DFT results

Ir(cyclo[CCHCHCHCH])(CO)2 adsorbed on Al/Ir-terminated IrAl(110) by rev-vdW-DF2 -> length of the longest C-O bond within the adsorbed species 1.18 Å
Ru(acetylacetonate)(CO)₂ adsorbate on the Ru(101̄1) slab, acac: acetylacetonate by rev-vdW-DF2 -> length of the longest C-O bond within the adsorbed species 1.38 Å, length of the longest Ru-C bond within the adsorbed species 2.27 Å